Simulation summary

Within LAK on r2SCAN geometries, GaN (P63mc) with As on 6.25% of the N sites (2.7×10²¹ cm⁻³) (periodic array of neutral dopants, at the undoped r2SCAN lattice, no spin-orbit coupling) (remark: not checked against measurements; the valence band edge is ill-defined) is found to have a calculated band center of the second-lowest in-gap dopant band relative to E_VBM of 0.66 eV, a calculated bottom of the second-lowest impurity band in the gap above the valence band edge of -0.02 eV, a calculated upper band edge of the 2nd-lowest gap impurity band above the VB edge of 1.18 eV, a filling of the second-lowest impurity band in the gap of 100 %, a share on As of the second-lowest impurity band in the gap of 30 % and a weight on atoms neighboring As of the second-lowest impurity band in the band gap of 26 %.